DFT results

We ran r2SCAN+SOC on the neutral hydrogen interstitial in monoclinic Y5S6 (space group #12) (33-atom simulation cell) and found that its mean density of states in a window of roughly ±0.4 eV centred on E_F is 0.316 states/eV per atom.
When tetragonal Fe6CoNi3 (space group #99) is calculated with r2SCAN meta-GGA, the mean density of states in a window of roughly ±0.4 eV centred on E_F is 0.704 states/eV per atom, the spin polarization around the Fermi energy is -63.31 % and the largest on-site spin moment is 2.952 Bohr magnetons.
When calcium at the iron position in L12 Ni3Fe (space group #221) (1-in-8 replacement) is calculated with AM05, the mean density of states in a window of roughly ±0.4 eV centred on E_F is 0.846 states/eV per atom, the spin polarization around the Fermi energy is -51.92 %, the net μ_spin per cell is 33.52 Bohr magnetons and the largest on-site spin moment is 2.827 Bohr magnetons.
We ran DFT (PBEsol) on indium at the aluminum position in hexagonal LaPd2Al3 (space group #191) (doped with 11.1% indium) and found that its mean density of states in a window of roughly ±0.4 eV centred on E_F is 0.486 states/eV per atom.
When trigonal Nb6CrGa2 (space group #157) is calculated with HISS, the mean density of states in a window of roughly ±0.4 eV centred on E_F is 0.656 states/eV per atom.
When neutral rhodium on the magnesium site (next to 8 Mg and 2 Rh) in triclinic Mg9LaRh3 (space group #2) (26-atom simulation cell) is calculated with HSE06 hybrid DFT, the mean density of states in a window of roughly ±0.4 eV centred on E_F is 0.476 states/eV per atom.
When tin at the aluminum position in tetragonal CaAuAl (space group #129) (1-in-8 replacement) is calculated with r2SCAN meta-GGA, the mean density of states in a window of roughly ±0.4 eV centred on E_F is 0.409 states/eV per atom.
When triclinic Ru3Ir2Cu2Al3 (space group #2) is calculated with HSE06 hybrid DFT, the mean density of states in a window of roughly ±0.4 eV centred on E_F is 0.615 states/eV per atom.
We ran r2SCAN meta-GGA on neutral hafnium on the indium site in hexagonal Hf2InN (space group #194) (32-atom simulation cell) and found that its mean density of states in a window of roughly ±0.4 eV centred on E_F is 0.402 states/eV per atom.
When orthorhombic Ag10Au2AlSn3 (space group #25) (large pair separation) is calculated with HSE06 hybrid DFT (remark: doubtful), the mean density of states in a window of roughly ±0.4 eV centred on E_F is 0.232 states/eV per atom.
When anti-rutile dititanium nitride is calculated with r2SCAN meta-GGA, the mean density of states in a window of roughly ±0.4 eV centred on E_F is 0.471 states/eV per atom.
We ran SOGGA on a neutral Zr-on-Zn antisite (site 1 of 2) in HfZr12Zn3 (space group P4/mmm) (32-atom cell) and found that its mean density of states in a window of roughly ±0.4 eV centred on E_F is 1.169 states/eV per atom.
We ran DFT (PBEsol) on iridium at the ruthenium position (site 4 of 4) in orthorhombic TaNbRu4Rh2 (space group #25) (1-in-16 replacement) and found that its mean density of states in a window of roughly ±0.4 eV centred on E_F is 0.909 states/eV per atom.
When zirconium at the titanium position in tetragonal Pb2TiNbO6 (space group #123) (1-in-4 replacement) is calculated with r2SCAN meta-GGA, the mean density of states in a window of roughly ±0.4 eV centred on E_F is 0.286 states/eV per atom.
When the neutral nitrogen interstitial in tetragonal La2ScTe2S2 (space group #139) (35-atom simulation cell) is calculated with DFT-LDA, the mean density of states in a window of roughly ±0.4 eV centred on E_F is 0.356 states/eV per atom.
We ran SOGGA on germanium at the tin position in rhombohedral Ag3SnSe3 (space group #148) (1-in-4 replacement) (remark: doubtful: the cells may differ in a second way, such as a distortion that only some of them made, so their differences needn't come from the stated change) and found that its mean density of states in a window of roughly ±0.4 eV centred on E_F is 0.276 states/eV per atom.
We ran AM05 on Ru4Zn2GaGe (space group P4/mmm) and found that its mean density of states in a window of roughly ±0.4 eV centred on E_F is 1.003 states/eV per atom.
When Sr3HfAl2O9 (space group P-3m1) is calculated with mBEEF, the mean density of states in a window of roughly ±0.4 eV centred on E_F is 0.560 states/eV per atom.
We ran v2-sregTM on germanium at the iron position in perovskite strontium ferrate(IV) (doped with 12.5% germanium) and found that its mean density of states in a window of roughly ±0.4 eV centred on E_F is 0.243 states/eV per atom, its spin polarization around the Fermi energy is -16.61 %, its net μ_spin per cell is 24.79 Bohr magnetons and its largest on-site spin moment is 3.113 Bohr magnetons.
When Pt substituting for Ag (6-fold site) in YAg5 (space group F-43m) (1 in 20) is calculated with DFT-LDA, the mean density of states in a window of roughly ±0.4 eV centred on E_F is 0.476 states/eV per atom.
When a neutral B interstitial in CaIn6Ga (space group P4/mmm) (32-atom cell) is calculated with DFT-LDA, the mean density of states in a window of roughly ±0.4 eV centred on E_F is 0.450 states/eV per atom.
We ran HISS on a neutral N vacancy (next to 4 Y and 2 Zr) in Y5Zr3N8 (space group R-3m) (32-atom cell) and found that its mean density of states in a window of roughly ±0.4 eV centred on E_F is 0.200 states/eV per atom.
We ran HSE06 hybrid DFT on chromium at the zirconium position (8-fold site) in Mn5Si3-type Zr5Si3 (space group #193) (doped with 10% chromium) and found that its mean density of states in a window of roughly ±0.4 eV centred on E_F is 0.371 states/eV per atom.
We ran r2SCAN+D3(BJ) on a neutral Ge vacancy (12-fold site) in Sc10Ge4N3 (space group I4/mmm) (34-atom cell) and found that its mean density of states in a window of roughly ±0.4 eV centred on E_F is 0.657 states/eV per atom.